First-principles data

TlGaSeTe [R3m], Br substituting for Te, 1 in 7 | PBEsol+D3 (remark: doubtful: it includes the strain energy of another functional's geometry) | substitution energy -0.05 eV